crystal & symmetry & system & functional & cell volume per atom [Å³ per atom] \\
\hline
ordered Sc$_{0.75}$Ga$_{0.25}$N & C2/m & - & DFT (PBEsol) & 10.8 \\
ZrHfSiGeO$_{8}$ & I-4m2 & +3.6% (001) biaxial strain & DFT (PBE) & 12.2 \\
In$_{2}$Ru$_{3}$Mn$_{3}$C$_{2}$ & P4mm & - & MACE-MPA-0 (machine-learned potential) & 13.4 \\
HfTiN2 & Pmmn & - & PET-MAD-S 1.6 (machine-learned potential) & 10.7 \\